Mg<sub>6</sub>SSe<sub>5</sub> [C2/m, no. 12], point defect Sb<sub>S</sub>, substitution level 1/4 / DSH (remark: doubtful: a hybrid seldom loses a moment, so this one has probably kept a false state from its start) / computed maximum gap around the Fermi energy: 1.545 eV / computed energy separation between the highest filled and lowest empty states: 0.000 eV / total magnetization of the cell: 0.000 Bohr magnetons / maximum local spin moment: 0.000 Bohr magnetons
CuInSiSe4 [I-4] / HSE06 hybrid DFT / computed maximum gap around the Fermi energy: 2.151 eV / computed energy separation between the highest filled and lowest empty states: 2.151 eV
ZnHg<sub>2</sub>Mg<sub>3</sub>Te<sub>6</sub> [P3m1, no. 156] / EV93 / computed maximum gap around the Fermi energy: 0.667 eV / computed energy separation between the highest filled and lowest empty states: 0.667 eV
gamma-MoNa<sub>2</sub>O<sub>4</sub>, neutral point defect O<sub>i</sub>, 28-atom supercell / RS-DDH / computed maximum gap around the Fermi energy: 6.988 eV / computed energy separation between the highest filled and lowest empty states: 6.988 eV; vs measured: undoped MoNa2O4 (Fd-3m): optical gap 4.57 eV (absorption edge from [F(R)hv]^2 plot, UV-Vis diffuse reflectance)